DFT-LDA run on CoPd (space group P3m1), iridium incorporated on the cobalt sublattice (Ir(Co)) (site 3 of 3), 16.7% Ir finished: electronic DOS in a window of about ±0.4 eV centered on the Fermi energy = 1.243 states/eV per atom, spin polarization ratio near the Fermi energy = -44.38 %, M_tot per cell = 10.95 Bohr magnetons, largest local magnetic moment (spin contribution) = 1.912 Bohr magnetons
DFT (PBEsol) run on La2SnGe2 (space group P4/mbm) finished: electronic DOS in a window of about ±0.4 eV centered on the Fermi energy = 0.461 states/eV per atom
HSE06 hybrid DFT run on Au3Cu2 (space group I4/mmm), iron incorporated on the copper sublattice (Fe(Cu)), 1 in 10 finished: electronic DOS in a window of about ±0.4 eV centered on the Fermi energy = 0.267 states/eV per atom, spin polarization ratio near the Fermi energy = -16.75 %, M_tot per cell = 3.427 Bohr magnetons, largest local magnetic moment (spin contribution) = 3.403 Bohr magnetons
r2SCAN meta-GGA run on Ba2SrReO6 (space group C2/m), neutral interstitial oxygen (O(i)), 30-atom cell finished: electronic DOS in a window of about ±0.4 eV centered on the Fermi energy = 0.319 states/eV per atom
HSE06 hybrid DFT run on ZrS (space group P4/nmm), tungsten incorporated on the zirconium sublattice (W(Zr)), 1 in 16 finished: electronic DOS in a window of about ±0.4 eV centered on the Fermi energy = 0.393 states/eV per atom
BEEF-vdW run on La2Au3Zn6 (space group P31m), neutral antisite gold on the zinc sublattice (Au(Zn)) (8-fold site), 33-atom cell finished: electronic DOS in a window of about ±0.4 eV centered on the Fermi energy = 0.597 states/eV per atom
HISS run on NbNi2Si2 (space group I4/mmm), Cu substituting for Ni, 1 in 10 finished: electronic DOS in a window of about ±0.4 eV centered on the Fermi energy = 0.262 states/eV per atom
SOGGA run on Ni4Cu3Al (space group Pmm2), tin incorporated on the aluminum sublattice (Sn(Al)), 1 in 4 finished: electronic DOS in a window of about ±0.4 eV centered on the Fermi energy = 0.836 states/eV per atom
vdW-DF3-opt1 run on V2ZnN (space group P63/mmc) finished: electronic DOS in a window of about ±0.4 eV centered on the Fermi energy = 0.677 states/eV per atom
DFT (PBEsol) run on Y2HfPt3Si4 (space group P-4m2), neutral interstitial hafnium (Hf(i)), 30-atom cell finished: electronic DOS in a window of about ±0.4 eV centered on the Fermi energy = 0.452 states/eV per atom
DFT (PBEsol) run on SrCoGe2 (space group R-3m) finished: electronic DOS in a window of about ±0.4 eV centered on the Fermi energy = 0.725 states/eV per atom, spin polarization ratio near the Fermi energy = -10.85 %, largest local magnetic moment (spin contribution) = 0.354 Bohr magnetons
HSEsol+SOC run on cabriite (Pd2CuSn) finished: electronic DOS in a window of about ±0.4 eV centered on the Fermi energy = 0.356 states/eV per atom
OFR2 run on Hf3Nb6Al5Hg (space group Pmc21), far pair finished: electronic DOS in a window of about ±0.4 eV centered on the Fermi energy = 0.750 states/eV per atom
HSE06 hybrid DFT run on La2RuFeSi4 (space group Amm2) finished: electronic DOS in a window of about ±0.4 eV centered on the Fermi energy = 0.359 states/eV per atom
DFT (PBEsol) run on Nb2Cr3Si (space group P63/mmc) finished: electronic DOS in a window of about ±0.4 eV centered on the Fermi energy = 0.612 states/eV per atom
r2SCAN-L run on EuGe2-type BaSi2, neutral potassium interstitial (K(i)), 54-atom cell (remark: doubtful: the cells may differ in a second way, such as a distortion that only some of them made, so their differences needn't come from the stated change) finished: electronic DOS in a window of about ±0.4 eV centered on the Fermi energy = 0.322 states/eV per atom
HSE06 hybrid DFT run on Ba3Sc2ZrO9 (space group P-3m1), neutral interstitial oxygen (O(i)), 30-atom cell finished: electronic DOS in a window of about ±0.4 eV centered on the Fermi energy = 0.499 states/eV per atom
HSE06 hybrid DFT run on VHfTaC3 (space group P3m1), neutral missing vanadium atom (Va(V)) (site 1 of 2), 48-atom cell finished: electronic DOS in a window of about ±0.4 eV centered on the Fermi energy = 0.236 states/eV per atom
DFT-LDA run on SnZrNb2S8 (space group P3m1) finished: electronic DOS in a window of about ±0.4 eV centered on the Fermi energy = 0.353 states/eV per atom
r2SCAN meta-GGA run on La3BiSe2 (space group P-3m1), iodine incorporated on the selenium sublattice (I(Se)), 1 in 8 finished: electronic DOS in a window of about ±0.4 eV centered on the Fermi energy = 0.516 states/eV per atom
optB86b-vdW run on CuAgB2F10 (space group P4) finished: electronic DOS in a window of about ±0.4 eV centered on the Fermi energy = 0.305 states/eV per atom, spin polarization ratio near the Fermi energy = -53.19 %, largest local magnetic moment (spin contribution) = 0.734 Bohr magnetons
DFT (PBEsol) run on Fe7NiB4 (space group Amm2) finished: electronic DOS in a window of about ±0.4 eV centered on the Fermi energy = 0.824 states/eV per atom, spin polarization ratio near the Fermi energy = -8.15 %, largest local magnetic moment (spin contribution) = 1.889 Bohr magnetons
r2SCAN meta-GGA run on Ag8InGaSn2Sb4 (space group Fmm2) finished: electronic DOS in a window of about ±0.4 eV centered on the Fermi energy = 0.313 states/eV per atom
DFT (PBEsol) run on Zr2PdSb3 (space group P-4m2), titanium incorporated on the zirconium sublattice (Ti(Zr)), 25% Ti finished: electronic DOS in a window of about ±0.4 eV centered on the Fermi energy = 0.590 states/eV per atom